Computed values

UCo2Ge2 [I4/mmm], +1.6% biaxial strain in the (001) plane by LDA -> theoretical band gap 0.00 eV; vs experimental value: unstrained UCo2Ge2 (LT, ThCr2Si2 type, I4/mmm): band gap 0 eV (a metal, no gap)
trigonal C6FeN6Si2 [P-3m1, no. 164] by SOGGA11 -> mean electronic relative permittivity 3.736, long-wavelength refractive index (mean over directions) 1.933, birefringence (extraordinary less ordinary index) -0.279
BaCaAl4O8 [Pm], -2.25% biaxial strain in the (100) plane by r²SCAN -> onset of strong absorption (10 per μm) 5.990 eV, reflectance at 589 nm 8.446 %, refractive index at 589 nm 1.819, extinction coefficient at 589 nm 0.000, refractive index at 193 nm 2.143, extinction coefficient at 193 nm 0.256
AlMnPd6 [P4/mmm] by r²SCAN (remark: without LO-TO splitting) -> top optical phonon 230 cm-1
rhombohedral AlCu3Ti [R-3m, no. 166], R-3m ordered phase, 37% dissimilar pairs by r²SCAN -> density 6.683 g/cm³, mean distance to the nearest neighbour 2.466 Å, lattice constant a 4.226 Å, lattice constant c 25.59 Å
cubic H6KMnNa [F-43m, no. 216] by rSCAN -> largest spin moment on one atom 3.046 μB
Fr3Na2AgSbP [R3m] by PET-MAD-S 1.6 (machine-learned potential) (remark: without LO-TO splitting) -> top optical phonon 294 cm-1
rhombohedral Al6As5N [R3, no. 146] by MACE-MPA-0 (machine-learned potential) -> shear modulus (Hill average) 29.26 GPa, Young's modulus (Hill average) 77.88 GPa, elastic constant C11 116.8 GPa, elastic constant C12 61.75 GPa, elastic constant C13 48.73 GPa, elastic constant C33 139.1 GPa
rhombohedral carbon dioxide (CO2) [R-3m, no. 166], external pressure of 1 GPa by DD-PBE0 -> theoretical band gap 11.81 eV
tetragonal ordered Ba2.5Sr0.5LaZn4 [I4/mmm, no. 139] by r²SCAN+SOC (remark: doubtful: it includes the strain energy of another functional's geometry) -> energy of formation -0.20 eV/atom
orthorhombic C13H16Ru [P212121, no. 19], external pressure of 4 GPa by vdW-DF-cx -> theoretical smallest direct gap 3.151 eV
triclinic ordered Ba0.5Sr0.5HBr2 [P1, no. 1], P1 ordered phase, 58% dissimilar pairs by PBE0 -> theoretical band gap 6.38 eV
hexagonal As3La5 [P63/mcm, no. 193], cell parameters taken from La5Sb3 by PBEsol -> mean distance to the nearest neighbour 3.175 Å, mean distance from the As site to its 9 nearest neighbours 3.347 Å
cubic Cs3Te4V [I-43m, no. 217] by r²SCAN -> mean electron mass 1.16 m_e
rhombohedral InNTi2 [R3m, no. 160], -4.5% (11-20) biaxial strain by HLE17 -> density of states within about 0.2 eV of the Fermi level 0.592 states/eV per atom, mean Fermi velocity 2.447 10⁵ m/s
C3H5N9 [P-1], +2% biaxial strain in the (001) plane, other dimensions held by HSE06+D3 -> mean distance to the nearest neighbour 1.186 Å, shortest distance from N to its first shell of neighbours 1.016 Å, longest distance from N to its first shell of neighbours 1.439 Å